Computed values

1. Al2Pt4MnMg [R-3m, #166]: DFT-r2SCAN minimum manganese–platinum bond distance d_min 2.66 Å, minimum platinum–aluminum bond distance d_min 2.66 Å, minimum magnesium–platinum bond distance d_min 2.68 Å